DFT results

Q: What does LAK give for hexagonal YAlO₃ (space group #194) (r2SCAN-optimized structure)?
A: The theoretical minimum direct band gap is 4.95 eV.

Task: estimate the B3LYP result for Tl₄Ta₂S₁₁ (space group #2).
Answer: theoretical minimum direct band gap 2.90 eV